SiH2I2/CoSi2(111) (Si-terminated, Si precoverage 16.1 nm⁻²), simulation cell of 1.12 nm² in the surface plane by rev-vdW-DF2 → I–Si bond length in the adsorbate 2.46 angstrom, Si–H bond length in the adsorbate 1.49 angstrom